Computed values

Task: estimate the hybrid DFT (HSE06) result for strontium metasilicate (SrSiO3) (space group P212121, #19) (at the lattice parameters of BaSiO3).
Answer: calculated lowest direct band-gap energy E_dir 6.115 eV

Task: estimate the hybrid DFT (HSE06) result for tetragonal scheelite BiVO4 (space group I41/a) (+1% uniaxial strain along [001]).
Answer: calculated lowest direct band-gap energy E_dir 3.391 eV

Q: What does mTASK give for AlN3Sc2 (space group Immm, #71)?
A: The calculated lowest direct band-gap energy E_dir is 2.704 eV.

Q: What does LAK give for BaGe2O3 (space group Imma, #74)?
A: The calculated lowest direct band-gap energy E_dir is 2.051 eV.

Task: estimate the hybrid DFT (HSE06) result for SnCdSeTe (space group P63mc) (on the lattice of SnZnSeTe).
Answer: calculated lowest direct band-gap energy E_dir 1.154 eV

Q: What does r2SCANh give for Ba4O12PbZr3 (space group Im-3m, #229) ([111] axis strained uniaxially by +0.8%)?
A: The calculated lowest direct band-gap energy E_dir is 3.778 eV, the ΔE vs. the undeformed cell is 0.654 meV atom⁻¹ and the uniaxial normal stress (compression negative) is 1.752 GPa.

Task: estimate the mBEEF result for tetragonal lead titanate (space group P4mm, #99) ([100] axis strained uniaxially by -1%).
Answer: calculated lowest direct band-gap energy E_dir 3.240 eV

Task: estimate the DFT (PBEsol) result for ordered Mg0.2Cd0.2Zn0.6S (space group R3m, #160) (+1% (0001) biaxial strain).
Answer: calculated lowest direct band-gap energy E_dir 1.724 eV

Q: What does GAM give for chalcopyrite MgP2Sn?
A: The calculated lowest direct band-gap energy E_dir is 1.701 eV.

Task: estimate the hybrid DFT (HSE06) result for B2NP (space group Pmc21, #26) (-2.4% (100) biaxial strain).
Answer: calculated lowest direct band-gap energy E_dir 1.679 eV

Task: estimate the evGW0@r2SCAN result for Bi4MgO8 (space group P-1, #2) (-1% (001) biaxial strain).
Answer: calculated lowest direct band-gap energy E_dir 2.422 eV

Task: estimate the HSEsol result for Ag2NaAsSe4 (space group I-4).
Answer: calculated lowest direct band-gap energy E_dir 1.270 eV

Task: estimate the HSE12 result for AlGaS2Se (space group Cm, #8) (-0.5% (100) biaxial strain).
Answer: calculated lowest direct band-gap energy E_dir 3.486 eV, ΔE vs. the undeformed cell 0.326 meV atom⁻¹ and average in-plane stress (σxx + σyy)/2 (tensile > 0) -0.453 GPa

Task: estimate the hybrid DFT (HSE06) result for ordered KSi0.5Ge0.5H3 (space group Pm, #6).
Answer: calculated lowest direct band-gap energy E_dir 3.179 eV

Q: What does HISS give for InGa5BAs7 (space group R3m) (+3% uniaxial strain along [0001], other dimensions held)?
A: The calculated lowest direct band-gap energy E_dir is 0.366 eV, the ΔE vs. the undeformed cell is 10.84 meV atom⁻¹ and the uniaxial normal stress (compression negative) is 5.170 GPa.

Q: What does evGW0@r2SCAN give for Ga2Mg3O6 (space group R3m, #160) (-0.8% (0001) biaxial strain)?
A: The calculated lowest direct band-gap energy E_dir is 5.046 eV.